First-principles data

intermediate in the gas-phase ligand-exchange reaction WBr5 + AlH(CH3)2 → WHBr4 + Al(CH3)2Br, doublet, with both the old and the new bonds, off the path by ωB97X-V => interatomic distance R(W-Br) for the bond cleaved during the reaction 2.76 Å, MBO(W–Br) for the bond broken during the reaction 0.50, interatomic distance R(Al-H) for the bond cleaved during the reaction 1.84 Å, MBO(Al–H) for the bond broken during the reaction 0.24, distance between the W and H atoms that become bonded in the reaction 1.77 Å, Mayer bond order for the tungsten–hydrogen bond established in the course of the reaction 0.65